First-principles data

CdW₃TaTi [P4/nmm] | GGA-PBEsol | atomic volume 16.7 Å3/atom
ZnPdRuTe [P4̄m2] | r²SCAN | atomic volume 19.8 Å3/atom